Computed values

## CH2C(O)O* dissociation to CHC(O)O* + H* at the (321) surface of molybdenum
harmonic transition-state theory on r²SCAN+rVV10//rev-vdW-DF2 results
remark: the same calculation in rev-vdW-DF2 missed its lab check on barriers
log₁₀ of the forward rate constant k_f (s⁻¹) at 200 °C: 7.8
log₁₀ of the forward rate constant k_f (s⁻¹) at 300 °C: 8.7
log₁₀ of the forward rate constant k_f (s⁻¹) at 400 °C: 9.4
log10(k_rev/s⁻¹) at 300 °C, per site at unit coverages: 3.4

## reaction Ru(acac)2(CO)2* + O* → Ru(acac)2(CO)* + CO2* on Ru(0001), acac: acetylacetonate
harmonic transition-state theory on RPBE//rev-vdW-DF2 results
remark: only an estimate, as no saddle converged
log10 of the forward rate coefficient in s⁻¹ per surface site at 200 °C, for unit coverages of the reactants: -1.7
log10 of the forward rate coefficient in s⁻¹ per surface site at 300 °C, for unit coverages of the reactants: 0.9
log10 of the forward rate coefficient in s⁻¹ per surface site at 400 °C, for unit coverages of the reactants: 2.6
log10(k_rev/s⁻¹) at 300 °C, per site at unit coverages: 7.2

## O3* dissociation to O2* + O* on Cl/Rh(111) with 4.0 Cl atoms/nm², simulation cell of 1.01 nm² in the surface plane
harmonic transition-state theory on optB88-vdW//rev-vdW-DF2 results
remark: the same calculation in rev-vdW-DF2 missed its lab check on clean surfaces' barriers; an adsorbed state may be short-lived; it may split as it lands; a stray imaginary mode, so a lower structure may lie near; no saddle was found on the path
log₁₀ of the forward rate constant k_f (s⁻¹) at 200 °C: 12.6
log₁₀ of the forward rate constant k_f (s⁻¹) at 300 °C: 12.8
log₁₀ of the forward rate constant k_f (s⁻¹) at 400 °C: 13.0

## CH2C(O)CHC(CH2)O* dissociation to CH2C(O)CHC(CH)O* + H* at the (111) surface of platinum
harmonic transition-state theory on r²SCAN+rVV10//rev-vdW-DF2 results
remark: the same calculation in rev-vdW-DF2 missed its lab check on barriers
log₁₀ of the forward rate constant k_f (s⁻¹) at 200 °C: 4.7
log₁₀ of the forward rate constant k_f (s⁻¹) at 300 °C: 6.2
log₁₀ of the forward rate constant k_f (s⁻¹) at 400 °C: 7.4
log10(k_rev/s⁻¹) at 300 °C, per site at unit coverages: 5.9

## SiCl2F2* ⟶ SiCl2F* + F* at the Si-terminated (011) facet of IrSi (lattice constants b < a < c)
harmonic transition-state theory on r²SCAN+rVV10//rev-vdW-DF2 results
remark: the same calculation in rev-vdW-DF2 missed its lab check on barriers; further bonds break past the saddle
log₁₀ of the forward rate constant k_f (s⁻¹) at 200 °C: 4.1
log₁₀ of the forward rate constant k_f (s⁻¹) at 300 °C: 5.5
log₁₀ of the forward rate constant k_f (s⁻¹) at 400 °C: 6.5
log10(k_rev/s⁻¹) at 300 °C, per site at unit coverages: -8.6
log₁₀ of the surface reaction probability per collision from the gas phase at 300 °C: -6.9

## decomposition of adsorbed CH2CC to adsorbed CH2 and adsorbed C2 on the Cu(111) surface
harmonic transition-state theory on rev-vdW-DF2 results
remark: this method missed its lab check on barriers
log₁₀ of the forward rate constant k_f (s⁻¹) at 200 °C: -8.2
log₁₀ of the forward rate constant k_f (s⁻¹) at 300 °C: -4.5
log₁₀ of the forward rate constant k_f (s⁻¹) at 400 °C: -1.9
log10(k_rev/s⁻¹) at 300 °C, per site at unit coverages: 6.9

## SiH4(ad) + F(ad) → SiH3(ad) + HF(ad) on TiSi2(021) (C49 phase, Si termination, a < c < b)
harmonic transition-state theory on r²SCAN+rVV10//rev-vdW-DF2 results
remark: the same calculation in rev-vdW-DF2 missed its lab check on barriers; a lower path, on which other bonds change too, may exist
log10 of the forward rate coefficient in s⁻¹ per surface site at 200 °C, for unit coverages of the reactants: -1.6
log10 of the forward rate coefficient in s⁻¹ per surface site at 300 °C, for unit coverages of the reactants: 1.0
log10 of the forward rate coefficient in s⁻¹ per surface site at 400 °C, for unit coverages of the reactants: 2.9
log10(k_rev/s⁻¹) at 300 °C, per site at unit coverages: 4.0

## the reaction CHCHCHC* → CHCHC* + CH* on Si-terminated TiSi(210) (axes b < c < a)
harmonic transition-state theory on RPBE//rev-vdW-DF2 results
log₁₀ of the forward rate constant k_f (s⁻¹) at 200 °C: -4.4
log₁₀ of the forward rate constant k_f (s⁻¹) at 300 °C: -1.3
log₁₀ of the forward rate constant k_f (s⁻¹) at 400 °C: 0.9
log10(k_rev/s⁻¹) at 300 °C, per site at unit coverages: 2.8